compound	case	functional	remark	transition level above valence band of amorphous Si3N4 (0/-1) [eV]
N vacancy near the SiO$_2$/Si$_3$N$_4$ interface	a-Si$_3$N$_4$ side, 0.7 Å from interface 1, site with 3 Si nearest neighbors	TASK	one site in one model; a metastable level in HSE06; the same calculation in HSE06 missed its lab check	2.53